Simulation summary

Formula & Symmetry & System & Method & Remark & Result \\
\hline
monoclinic tin sulfide (Sn$_3$S$_2$) & No. 11 & - & RPBE & doubtful & electronic density of states near the Fermi level (within about 0.2 eV) 0.164 states/eV per atom \\
rhombohedral SnMg$_2$GeO$_6$ & No. 146 & +1.6% [1$\bar{1}$00] uniaxial strain, lateral dimensions fixed & DFT (PBEsol) & doubtful & orientationally averaged effective hole mass (harmonic average) 1.931 m₀ \\
tetragonal B$_2$Te$_5$ & No. 87 & - & rev-vdW-DF2 & - & lowest optical phonon frequency at Γ (imaginary shown as negative) 83.00 cm-1 \\
rhombohedral Ga$_2$PAs & No. 160 & cell parameters taken from In$_2$PAs & DFT (PBE) & - & average nearest-neighbour interatomic distance 2.596 angstrom; mean distance d$_{avg}$ of the 4 nearest atoms from the Ga site 2.630 angstrom \\